Q: What does r²SCAN + spin-orbit coupling give for Ca2Pd2In (C2/c, #15) (r2SCAN-relaxed structure, b < c < a)?
A: The ⟨v_F⟩ is 5.73 ×10⁵ m/s.